Calculated properties

crystal  space group  theory  result
orthorhombic TiNbF8  Cmmm  HSE06 hybrid DFT  calculated least direct gap 1.97 eV; density 3.42 g/cm³
tetragonal K3MnO4  I-42m  r2SCAN+U  calculated least direct gap 2.45 eV
rhombohedral Ba3SnS4  R3m  HSE06 hybrid DFT  calculated least direct gap 2.07 eV
NaMgF3  Im-3  HSE06 hybrid DFT  calculated least direct gap 9.08 eV